Computed values

bcc Ti was studied in PBE, where its density of states within about 0.2 eV of the Fermi energy equals 2.314 states/eV per atom and its mean magnitude of the group velocity on the Fermi surface equals 2.961 10⁵ m/s.